{"compound": "FeB-type titanium monosilicide", "space_group": "Pnma", "system": "(010) facet, t_film = 5.4 Å", "method": "LDA", "work function φ [eV]": 4.34}
{"compound": "ZnCuO2", "space_group": "P3m1", "system": "(11-20) facet, t_film = 6.4 Å", "method": "PBE+U", "work function φ [eV]": 5.83}
{"compound": "Ni2RuSi6", "space_group": "Immm", "system": "(001) facet, t_film = 11.6 Å", "method": "GGA-PBEsol", "work function φ [eV]": 5.08}
{"compound": "GaTlTeS", "space_group": "R3m", "system": "two-dimensional crystal, N = 4 layers", "method": "PBEsol+D3(BJ)-ATM", "work function φ [eV]": 4.44}
{"compound": "Ti2HfN3", "space_group": "P-3m1", "system": "(10-10) facet, t_film = 5.3 Å", "method": "r²SCAN+SOC", "work function φ [eV]": 4.15}
{"compound": "VF4", "system": "Sc substituting for V in a sheet, 1 in 4", "method": "GGA-PBEsol", "work function φ [eV]": 7.80}
{"compound": "theta-CuAl2", "system": "(101) facet, t_film = 9.4 Å", "method": "PBE+D4", "work function φ [eV]": 4.71}
{"compound": "Ti2CN", "space_group": "P-3m1", "system": "(11-20) facet, t_film = 9.0 Å", "method": "GGA-PBE", "work function φ [eV]": 3.41}
{"compound": "NiSi (nickel monosilicide)", "system": "slab cut parallel to the (001) plane, ~9 Å thick", "method": "GGA-PBE", "work function φ [eV]": 4.71}
{"compound": "HfRu", "system": "(110) film, about 9 Å thick", "method": "GGA-PBEsol", "work function φ [eV]": 4.48}
{"compound": "YTi2Ga4", "space_group": "I4/mmm", "system": "(101) surface, 8.3 Å film", "method": "optB88-vdW", "work function φ [eV]": 4.34}
{"compound": "epsilon-iron monosilicide", "system": "(001) facet, t_film = 4.4 Å", "method": "HSE06", "remark": "doubtful", "work function φ [eV]": 4.07}